Al1 Ir1 (Pm-3m, cubic), antimony diffusion by exchange with a vacancy, on the Al sublattice, in a pair with one Al vacancy
functional: DFT (r2SCAN)
Bader atomic charge of antimony in the transition-state configuration: 0.84 e
Sb magnetic moment at the saddle point: 0 μ_B
V_rel (saddle point): 9.4 Å3
shortest Sb–Ir separation in the transition-state geometry: 2.63 Å
shortest Sb–Al separation in the transition-state geometry: 2.89 Å

gas-phase dissociative electron attachment e⁻ + AsH(NEt2)2 → AsH(NEt2) + NEt2⁻
functional: ωB97M-V//ωB97X-D3(BJ)
remark: not checked against measurements
thermodynamic threshold (T = 0 K): 1.55 eV

α-Ga2O3 (R-3c) with Ti on 6.25% of the Ga sites (2.6×10²¹ cm⁻³), periodic array of neutral dopants, at the undoped r2SCAN lattice, site symmetry 1, no spin-orbit coupling
functional: LAK on r2SCAN geometries
remark: not checked against measurements; another form is close in energy, and other methods may prefer it
cell volume times rms matrix element of the dopant potential between conduction states separated by 0.86 Å⁻¹ and lying 1.91 eV from the band edge: 24 eV Å³

zirconium disilicide (Cmcm, orthorhombic), platinum diffusion by exchange with a vacancy, on Zr's site, paired with a Zr vacancy, axes c < a < b
functional: DFT (r2SCAN)
remark: this method missed its lab check
diffusion activation energy at constant vacancy concentration: 3.34 eV

2H-WS2 (P63/mmc), Nb on W's site next to a vacancy of W, 2H polytype, at the measured lattice, charge -1
functional: DFT (r2SCAN)
net Bader charge of one sulfur atom located 3.7 Å from the center of the defect, for the higher-valued of 2 kinds of site there: -0.61 e
Q_W (Bader, single atom at r = 4.1 Å from the defect centre): 1.47 e
partial charge q from Bader analysis of one W atom 4.2 Å away from the defect center, the lower in signed value of 2 types there: 1.34 e
net Bader charge of one tungsten atom located 4.2 Å from the center of the defect, for the higher-valued of 2 kinds of site there: 1.46 e
partial charge q from Bader analysis of one W atom 4.7 Å away from the defect center, the lower in signed value of 2 types there: 1.34 e
net Bader charge of one tungsten atom located 4.7 Å from the center of the defect, for the higher-valued of 2 kinds of site there: 1.46 e

Sc,P-codoped polar orthorhombic HfO₂ (Pca2₁) with 6.25% Sc and 6.25% P on the cation sites, fully relaxed, single Hf₂₈Sc₂P₂O₆₄ SQS
functional: hybrid DFT (HSE06)
average low-frequency dielectric constant at constant strain: 24.3
static k value along the long a-axis at fixed strain: 19.4
static dielectric tensor component ε_22 at constant strain: 25.0
κ along the polar axis c (static, fixed strain): 28.4

(2×1)-reconstructed Ge(100) surface with each dimer atom capped by one H, Ti atom (in C6H18N3Ti; bonded to 3 N, and to Ge of the surface) of the adsorbed product of the step Ge-H* + Ti(NMe2)4 → Ge-Ti(NMe2)3* + HNMe2, surface coverage 0.78 nm⁻²
functional: r2SCAN+rVV10
remark: the product may have lower forms
minimum Ti–N bond length: 1.87 Å
d_max(Ti–N): 1.88 Å
bond length between adsorbate Ti and surface Ge: 2.68 Å
height along the surface normal, measured from the adsorbate-free slab's topmost heavy atom: 2.8 Å

perovskite BaZrO3 with 1 Zn for Zr and 2 La for Ba in 8 formula units, lowest arrangement found, stress-free, space group P1, pseudocubic axes a ≤ b ≤ c
functional: r2SCAN+rVV10
remark: not checked against measurements; the cell is polar, so this may be a frozen ferroelectric's response; includes local shifts around the defects
polarization P from ionic displacements and formal charges: 6.4 μC cm⁻²

tungsten silicide (I4/mmm, tetragonal), H trapped at a vacancy of Si, H adjacent to 1 W and 4 Si, including the cost of creating the Si vacancy, relative to gas-phase H₂ and pure silicon
functional: r2SCAN+rVV10 on rescaled r2SCAN geometries
remark: not checked against measurements; vacancy energies converge slowly with the cell's size in this crystal
energy of solution ΔE_sol (ZPE not included): 1.71 eV
E_sol incl. r2SCAN ZPE: 1.73 eV

Ir(CH₂CHCH₂)₃(a) → Ir(CH₂CHCH₂)₂(a) + CH₂CHCH₂(a) on Ir(111) precovered with 5.6 × 10¹⁴ NH/cm², simulation cell of 1.61 nm² in the surface plane
functional: harmonic transition-state theory on r2SCAN+rVV10//rev-vdW-DF2
remark: the same calculation in rev-vdW-DF2 missed its lab check on clean surfaces' barriers; the layer has a lower arrangement that the search missed; the search may have missed a lower arrangement of the layer; any barrier to entering the layer is left out; no saddle, and the path may rise further; may be too fast, as any rise to the separated fragments isn't counted
log10 of the reactive sticking probability at 300 °C, assuming no blocking by the layer: -1.7

aqueous cleavage of the Si-O bond of SiF-O at a corner of the prism Si₆O₉, on the edge between its two triangles, whose other corners bear H (a cluster model of SiO₂) by H₃PO₄, extra explicit waters: 3, etchant: 1 M, mechanism: associative
functional: ωB97M-V/SMD//B3LYP-D4
remark: this method missed its lab check
electronic energy of the pre-reaction complex with respect to the separated reactants: -34.0 kJ/mol
electronic energy of TS1 (Si–O bond formation) relative to the isolated reactants: -23.9 kJ/mol
ΔE_el (separated reactants → INT1 adduct): -31.1 kJ/mol
TS2 electronic energy relative to separated reactants (Si-O bond forming, H transfer): -10.7 kJ/mol
electronic energy of the addition intermediate Int2 relative to the separated-reactant asymptote: -33.3 kJ/mol
relative electronic energy of TS3 (H transfer, separated reactants set to zero): -9.2 kJ/mol

V_S carrying 2 extra H atoms near the amorphous Al₂O₃/single-layer MoS₂ interface, located in the single layer of MoS₂, 1.5 Å off interface #1
functional: HSE06+D3(BJ)
remark: one site in one model; this method missed its lab check
Fermi-contact term A_iso for Mo-95, atom of highest spin density, q = 0: 28.4 MHz

an O vacancy near the interface of monoclinic HfO2(001) on amorphous SiO2, 6.2 Å into the amorphous SiO2 from interface 1
functional: hybrid DFT (HSE06)
remark: one site in one model; a metastable level; this method missed its lab check
Fermi level above the monoclinic HfO₂ VBM at which charge states +1 and 0 have equal formation energy: 1.14 eV

[WO₂F₂(OH)₂]3− in water, doublet state, octahedral geometry
functional: ωB97M-V/SMD//B3LYP-D4 with no outer waters
smallest W–F Wiberg bond index (WBI): 0.34
W–F Wiberg bond index (highest value): 0.36
min. WBI(W=O): 1.25
highest W–oxo Wiberg bond order: 1.43
W–hydroxido Wiberg BO: 0.53

4H-carborundum, fluorine in an interstitial position paired with titanium substituting for silicon (Fᵢ–Ti_Si), 4H polytype, charge +1, nearly C3v symmetry, local vibrational mode: the only one, mainly a stretch of C-F
functional: PBEsol at r2SCAN's lattice
remark: may lie within the host's longitudinal optical band
vibrational frequency in the harmonic approximation: 965 1/cm

monoclinic hafnium(IV) oxide, tungsten substituting for hafnium paired with sulfur substituting for oxygen (WHf–SO), global-minimum configuration found for each charge state
functional: hybrid DFT (HSE06)
remark: the supercell may bias an open shell's anisotropy; not checked against measurements
ΔE^f (q = +1, E_F = E_v, hydrostatic, ΔV/V_0 = -1.5%): 175 meV
ΔE^f (q = +1, E_F = E_v, hydrostatic, ΔV/V_0 = +1.5%): -200 meV
change in defect formation energy at -2% biaxial strain in the (001) plane for charge state +1, with the Fermi level at the VBM: 130 meV
change in defect formation energy at +2% biaxial strain in the (001) plane for charge state +1, with the Fermi level at the VBM: -242 meV
formation energy change ΔE_form at the VBM for defect charge +1 (uniaxial stress ∥ [100], -1% strain): -12 meV
formation energy change ΔE_form at the VBM for defect charge +1 (uniaxial stress ∥ [100], +1% strain): 5 meV

amorphous In-Ga-Zn-O (In:Ga:Zn = 2:1:2), O atom (bonded to 3 In and 1 Zn; 3.87 Å from the defect) at an O vacancy holding one H (charge -1; as H on metal; the missing O was bonded to 3 In and 1 Zn; nearest metals In at 1.8 Å, In at 2.2 Å, Zn at 2.2 Å, In at 2.3 Å and Zn at 3.7 Å)
functional: HSE06 on r2SCAN geometries
remark: such values missed their lab check; a learned potential made the glass; it may ionize in a larger cell; metals trap two of the electrons, and in HSE06 such forms are almost never as stable as charge +1; the sign means little, as η is near 1
oxygen-17 quadrupolar coupling C_Q: 2.31 MHz

unmodified silver (111), ordered monolayer of the thiol C11H24OS (R-SH → RS* + ½ H2, R = 11-hydroxyundecyl), 3.97 molecules/nm², 2 per cell
functional: BEEF-vdW on rev-vdW-DF2 geometries
remark: not checked against measurements
bare-surface work function Φ_0: 4.67 eV

amorphous In-Ga oxide (In:Ga = 1:1), Ga atom (bonded to 4 O; to 5 O without the defect; 2.39 Å from the defect) at an O vacancy (charge 0; the missing O was bonded to 3 Ga; nearest metals Ga at 1.5 Å, Ga at 1.6 Å, Ga at 2.4 Å, In at 3.4 Å and Ga at 3.4 Å)
functional: HSE06 on r2SCAN geometries
remark: such values missed their lab check; a learned potential made the glass
⁷¹Ga quadrupolar coupling constant C_Q: 18.9 MHz

P-site-doped BP (F-43m) with 6.7×10²⁰ Si atoms per cm³ (1.56% of that sublattice), periodically repeated neutral dopants, lattice constants fixed at the undoped r2SCAN values, no SOC
functional: LAK on r2SCAN geometries
remark: not checked against measurements
ratio of free-hole concentration to dopant concentration: 1

La substituted at the Nb position in non-crystalline NbN, unweighted average over sites
functional: DFT (r2SCAN)
remark: a learned potential made the glass
atoms-in-molecules (AIM) charge on La: 1.47 e
atoms-in-molecules (AIM) volume of La: 17.2 Å3
atomic magnetic moment of La: 0 μ_B
distance between La and the closest atom: 2.35 Å

alpha-quartz silicon(IV) oxide, oxygen-site vacancy paired with carbon substituting for silicon (VO–CSi), net magnetization 1 μB (q = +1), 0 μB (q = 0), metastable geometry for q = 0
functional: DFT (r2SCAN)
remark: one charge is never the lowest (negative U)
ΔQ (+1/0): 10.46 amu^½ Å
max. atomic displacement, +1/0: 1.16 Å

triniobium aluminide (Pm-3n, cubic), free-standing 0.64 nm thick (111) film, 9 atomic layers, Al-terminated on both sides, T = 300 K, transport along [10-1]
functional: PBEsol + non-self-consistent spin-orbit coupling on rescaled r2SCAN geometries
remark: not checked against measurements
width-normalized ballistic conductance at ΔE_F = -0.2 eV: 3.46 G₀/nm
width-normalized ballistic conductance at ΔE_F = -0.1 eV: 3.40 G₀/nm
width-normalized ballistic conductance at ΔE_F = +0.1 eV: 2.51 G₀/nm
width-normalized ballistic conductance at ΔE_F = +0.2 eV: 2.11 G₀/nm

ordered Hf₀.₅Zr₀.₅O₂ (Pc, monoclinic), tungsten substituting for hafnium paired with aluminum substituting for zirconium (WHf–AlZr), polar orthorhombic phase, Hf and Zr in alternate (001) planes, charge 0, spin 1/2, about C1 symmetry, nucleus: Hf with 7 O at 2.03 to 2.35 Å, 3.51 Å from the atom with the most spin
functional: PBEsol on HSE06 geometries
remark: hardly checked against measurements for such a metal; the isotropic part lacks core polarization
¹⁷⁷Hf isotropic hyperfine parameter a_iso: 18.9 MHz
axial part (A∥ − A_iso)/2 of the ¹⁷⁷Hf hyperfine tensor: 0.84 MHz

clean GaN(10-10), surface Ga atom (bonded to 3 N, and to Cl of the adsorbate; 0.2 Å below the adsorbate-free surface's top heavy atom; one of 2 alike) beside reacted SiCl4 (split into Cl3Si (on Ga and N) and Cl (on Ga)), surface coverage 1.01 nm⁻²
functional: HSE06 ΔSCF on r2SCAN+rVV10 geometries
remark: its lab check passed, but had no case like this; its calibration, in a metal, may not carry over; other products may be lower
Ga 2p3/2 core ionization energy (relative to the vacuum level of the surface with no adsorbate, calibrated using one experimental peak): 1121.98 eV

clean TiN(100), C atom (in C4H10O3P; bonded to 2 H and 2 C; one of 2 alike) of reacted BuPO3H2 (split into C4H10O3P (on Ti) and H (on Ti)), surface coverage 0.56 nm⁻²
functional: r2SCAN on r2SCAN+rVV10 geometries
remark: other products may be lower
net Bader charge of the carbon atom in the ground state: 0.07 e
initial-state ΔBE(C 1s) range across like atoms (max − min): 0.30 eV

Rh(C₆H₅N₃)(OH)(H₂O)₄²⁺ (aq), octahedral, singlet, ligand bound by 1 ring N, protonated at ring N; ligand, in any protonation state: benzotriazole
functional: ωB97M-V/SMD//B3LYP-D4 with no outer waters
Rh–N(ring) WBI: 0.48
Rh–hydroxido Wiberg BO: 0.61
WBI_min(Rh–OH2): 0.24
largest Rh–O(water) Wiberg bond index: 0.35

Ga3≡N• dangling bond near the Al₂O₃/GaN(0001) interface, 1.1 Å into the GaN from interface 2, the N face, (000-1), of GaN against Al2O3, total charge 0, reaction: N• + H2 → N-H + H
functional: HISS
remark: one path at one site in one model; not checked against measurements
E(separated products) − E(separated reactants): -0.34 eV

ordered inverse spinel Zn2SnO4 (P4122, No. 91), Re-on-Sn substitution
functional: DFT (r2SCAN)
shortest Re–O separation, defect charge 0: 2.01 Å
Δr(Re) from the lattice site, q = 0: 0.03 Å

thermal ALD cycle Ti(C₆H₆)₂ → purge → SiH₄ → purge → H₂ → purge for Ti₅Si₃ on the Si/Ti-terminated (0001) surface of Ti₅Si₃, doses: 10 Pa for 2 s then 100 Pa for 10 s then 100 Pa for 10 s, with 5 s purges
functional: a mean-field microkinetic model on r2SCAN+rVV10//rev-vdW-DF2 (worse than guessing on published processes)
remark: this model missed its lab check; growth from the precursor alone may be false; the model has no sink for the precursor's carbon, so any that stays limits growth; no growth of Ti5Si3, with solid TiH2 favoured; that may be false, as this functional puts deposition too far uphill; not yet steady; the lack of growth may be false, as a ligand can't leave in the model
net number of Si atoms deposited per unit area per cycle at 200 °C: 0.022 atoms/nm²
net number of Ti atoms deposited per unit area per cycle at 200 °C: 0.057 atoms/nm²

amorphous In-Ga-Zn-O (In:Ga:Zn = 4:1:1), Ga atom (bonded to 5 O; 3.70 Å from the defect) at an O vacancy (charge +2; the missing O was bonded to 4 In; nearest metals In at 2.2 Å, In at 2.4 Å, In at 2.5 Å, In at 2.7 Å and In at 3.6 Å)
functional: DFT (r2SCAN)
remark: not checked against measurements; a learned potential made the glass; without the cell's charged background, about 0.2 eV higher per unit of positive charge; with the core hole its sign may differ
initial-state ΔBE(Ga 1s) vs. the Ga mean in the defect-free film: 0.20 eV
initial-state gallium 1s core-electron binding energy minus that of the same atom without the defect: 0.20 eV

F_O in amorphous In-Ga-Zn-O (In:Ga:Zn = 2:3:1), O site, d(O–Ga) = 1.88, 2.02 Å, d(O–Zn) = 2.12 Å and d(O–In) = 2.22 Å in the defect-free cell
functional: hybrid DFT (HSE06)
remark: a learned potential made the glass; not checked against measurements; one site in one model; includes a lasting rearrangement of the glass
O vacancy filling energy relative to ½F₂ (q = +2 empty, q = +1 filled, E_F at the CBM, negative if exothermic): -4.56 eV